First-principles data

Crystal	Space group	Functional	Volume [Å³ per atom]
tetragonal MnCrAl	No. 129	hybrid DFT (HSE06)	12